- a single Co adatom on Cu(100) with Ag in a quarter of its top layer: transition-state theory on PBEsol with r2SCAN+rVV10's prefactor (remark: not checked against measurements; the added element's arrangement is assumed; the prefactor is assumed, and may be tenfold off) rate per path of the adatom exchange mechanism with a surface-layer atom at 25 °C 200000 s⁻¹, rate per path of the adatom exchange mechanism with a surface-layer atom at 100 °C 6.9e+06 s⁻¹, rate per path of the adatom exchange mechanism with a surface-layer atom at 250 °C 4e+08 s⁻¹, rate per path of the adatom exchange mechanism with a surface-layer atom at 400 °C 3.8e+09 s⁻¹